DFT results

Q: What does hybrid DFT (HSE06) give for near-interfacial H_i defect in an a-ZrO$_{2}$/a-Al$_{2}$O$_{3}$ stack (on the a-ZrO$_{2}$ side, 3.3 Å from interface 1, bonds: 1 O at charge +1, 2 Zr at charge -1) (remark: one site in one model; this method missed its lab check)?
A: The (+1/-1) charge transition level above the VBM of amorphous ZrO$_{2}$ is 3.88 eV, the thermodynamic transition level (+1/-1), energy below the conduction band minimum of amorphous ZrO$_{2}$ is 1.18 eV, the (+1/-1) charge transition level above the VBM of amorphous Al$_{2}$O$_{3}$ is 3.91 eV and the thermodynamic transition level (+1/-1), energy below the conduction band minimum of amorphous Al$_{2}$O$_{3}$ is 1.53 eV.